We ran HSE03 on a sheet of V2ClF2Br3 (remark: doubtful: it includes the strain energy of another functional's geometry) and found that its E_mix (reference: V₂Cl₃Br₃ and V₂F₃Br₃ sheets of the same type) is -22.55 meV/atom.